formula	space group	case	method	volume per atom [Å³ per atom]
TaW4	C2/m	+1.2% biaxial strain in the (001) plane	PET-OMat-S (machine-learned potential)	16.7
MoWS2Se2	P-3m1	-	PBE+D3(BJ)	18.5